Computed values

compound	symmetry	system	functional	remark	result
AlH(CH2CHCH2) on the mixed aluminum/cobalt-terminated CoAl (110) surface	-	-	rev-vdW-DF2	this method missed its lab check	E_form (ref. Al(s), CH4(g), H2(g)) 1.02 eV
gas-phase reaction GaBr3 + H2O → GaBr2(OH) + HBr	-	-	PBE0-D3(BJ)//ωB97M-V	not checked against measurements; the saddle lies below the separated products; the barrier from the reactants' complex may be much higher	single-step enthalpy barrier at 298 K from separated reactants 37.4 kJ/mol
Ga in place of one Si atom in the top plane of the Si-terminated hexagonal MoSi2(10-11) surface	-	-	RPBE on rescaled rev-vdW-DF2 geometries	the same calculation in rev-vdW-DF2 missed its lab check on pure metals	Ga-on-Si defect formation energy E_f (chemical potentials: gas-phase GaH3 − 3/2 H2 for Ga, elemental solid for Si) -1.13 eV; energy of segregation from the corresponding site 4.5 Å deep to this site (negative if favorable) -0.55 eV
IGZO (InGaZnO4)	#10	Ga interstitial (Ga_i), host with row-type Ga–Zn order, defect in charge state q = +3	DFT (r2SCAN)	metastable, as the same atoms form a lower defect	Bader charge on a single Ga atom at 2.9 Å from the defect centre 1.93 e; Bader charge on a single O atom at 2.9 Å from the defect centre -1.30 e; mean Bader charge per atom for 2 O atoms lying 3.0 Å from the defect center -1.29 e; Bader charge on a single In atom at 3.1 Å from the defect centre 1.93 e; Bader charge on a single O atom at 3.2 Å from the defect centre -1.29 e; Bader charge on a single O atom at 3.3 Å from the defect centre -1.27 e